Calculated properties

- near-interface O interstitial in the m-HfO2(001)/a-SiO2 stack, 5.1 Å into the monoclinic HfO2 from interface 2, bonded to 3 Hf + 1 O at charge +2, bonded to 3 Hf at charge -2: HSE06 hybrid DFT (remark: one site in one model; a metastable level; the defect moves or rebonds away from this site; this method missed its lab check) ε_opt(-1→-2) above the m-HfO2 VBM 3.40 eV, lattice relaxation energy following the vertical -1 → -2 transition 1.82 eV, ε_opt(-2→-1) above the m-HfO2 VBM 0.21 eV, lattice relaxation energy following the vertical -2 → -1 transition 1.37 eV, configuration coordinate displacement ΔQ for the -1/-2 transition 3.9 amu^½ Å
- silanol-terminated SiO2(101) in the α-cristobalite structure, α_OH = 4.9 OH/nm² (single silanols only), reaction O-H* + SbCl3 → O-SbCl2* + HCl (first ligand exchange), 1.63 nm² cell: transition-state theory on ωB97M-V//r2SCAN+rVV10 with a CCSD(T) cluster correction (remark: r2SCAN+rVV10 missed its lab check on barriers; the products lie above the transition state) log10 of the number of barrier crossings per second per free site from the gas at 1 Torr, 100 °C -0.6, log10 of the number of barrier crossings per second per free site from the gas at 1 Torr, 200 °C -0.5, log10 of the number of barrier crossings per second per free site from the gas at 1 Torr, 300 °C -0.3, log10 of the number of barrier crossings per second per free site from the gas at 1 Torr, 400 °C -0.2, log10 of the rate constant in s⁻¹ from the adsorbed state at 100 °C 2.8, log10 of the rate constant in s⁻¹ from the adsorbed state at 200 °C 4.6
- SiMe3(NHSiMe3) adsorbed on bare bixbyite In2O3(111), coverage 0.56 per nm², intact: r2SCAN+rVV10 (remark: at best metastable, as a reacted form is lower in r2SCAN+rVV10) net charge of the adsorbed species by Bader partitioning 0.06 e, change in vacuum level on adsorption -0.64 eV
- wurtzite AlN (space group P63mc), B on Al's site next to Hf on Al's site, charge -1: r2SCAN meta-GGA (remark: the ground state's spin is unsure) net Bader charge of one nitrogen atom located 3.1 Å from the centre of the defect -2.40 e, net Bader charge of one nitrogen atom located 3.3 Å from the centre of the defect -2.28 e, net Bader charge of one nitrogen atom located 3.4 Å from the centre of the defect -2.40 e, 2-atom average of the Al net atomic charge (Bader) at 3.4 Å from the defect center 2.40 e, net Bader charge of one nitrogen atom located 3.8 Å from the centre of the defect -2.40 e, net Bader charge of one nitrogen atom located 3.9 Å from the centre of the defect -2.31 e